Task: estimate the r²SCAN+U result for FePaGe2O8 in I-4m2.
Answer: average spin moment per Fe atom including induced moments 5 Bohr magnetons

Q: What does r²SCAN give for Zn2MnWN4 in I-42m, tetragonal?
A: The average spin moment per Mn atom including induced moments is 4.93 Bohr magnetons.